r²SCAN+D3(BJ) predicts that monoclinic ordered GaBr0.75Cl0.25 (space group Cm) (remark: doubtful: it relaxed to a cell whose proportions differ from the given one's by over 8%) has a B0 of 18 GPa. HSE predicts that YBS3 (space group C2/m) has a shortest center-to-vertex distance in the Y coordination polyhedron of 2.773 Å and a first-shell Y bond distance (max.) of 3.033 Å.